Calculated properties

SrGe3Si4 [R-3m, No. 166] | GGA-PBEsol | net magnetization: 0.0 μ_B/atom
SrWSiN4 [Pca21, No. 29] | r2SCAN meta-GGA | net magnetization: 0.0 μ_B/atom
cubic perovskite BaSiO3 [Pm-3m, No. 221] | r²SCAN0 | net magnetization: 0.0 μ_B/atom
Mg3Ta3Au4 [P4/mmm, No. 123] | r2SCAN meta-GGA | net magnetization: 0.0 μ_B/atom
Si2O3Br2 [R3, No. 146] | r2SCAN meta-GGA | net magnetization: 0.0 μ_B/atom
Lu2MoCo2 [Immm] | r2SCAN meta-GGA | net magnetization: 0.0 μ_B/atom
WCoB [Pnma, No. 62] | r2SCAN meta-GGA | net magnetization: 0.0 μ_B/atom
NaPbSnSbO6 [R3, No. 146] | r²SCAN+rVV10 | net magnetization: 0.0 μ_B/atom
YMg3As3 [R-3] | r2SCAN meta-GGA | net magnetization: 0.0 μ_B/atom
Re6RuPt [P-6m2] | r2SCAN meta-GGA | net magnetization: 0.0 μ_B/atom
La2SiAs [Cmcm, No. 63] | r²SCAN+rVV10 | net magnetization: 0.0 μ_B/atom
RuI2 [P-3m1, No. 164] | r²SCAN+rVV10 | net magnetization: 0.0 μ_B/atom
Pt2PI [P-4m2, No. 115] | r2SCAN meta-GGA | net magnetization: 0.0 μ_B/atom
TmHF2 [Pnma, No. 62] | r2SCAN meta-GGA (remark: 4f moments left out) | net magnetization: 0.0 μ_B/atom
Ti5CuBi3 [P63/mcm] | r2SCAN meta-GGA | net magnetization: 0.0 μ_B/atom
Be2SnGeP4 [Pmn21, No. 31] | r2SCAN meta-GGA | net magnetization: 0.0 μ_B/atom
Ti2Ta2PtC3 [P63/mmc, No. 194] | r2SCAN meta-GGA | net magnetization: 0.0 μ_B/atom
NaTi2SbO6 [R3, No. 146] | r2SCAN meta-GGA | net magnetization: 0.0 μ_B/atom
KNa3(N3)4 [P422, No. 89] | r2SCAN meta-GGA | net magnetization: 0.0 μ_B/atom
Al4V2O11 [R32, No. 155] | r²SCAN+D4 | net magnetization: 0.0 μ_B/atom
Li2Ni6IrH9 [P-31m, No. 162] | r2SCAN meta-GGA | net magnetization: 0.0 μ_B/atom
VO2 [I4/m, No. 87] | r²SCAN+U | net magnetization: 0.0 μ_B/atom
HgGe5Si2SbAs [C2] | r2SCAN meta-GGA | net magnetization: 0.0 μ_B/atom
Al5SbTe2 [I-42m, No. 121] | r²SCAN+rVV10 | net magnetization: 0.0 μ_B/atom